DFT results

According to AM05, cubic V$_{6}$GeSi (Pm-3) (at p = 6 GPa) has a volume of 12.4 Å3/atom.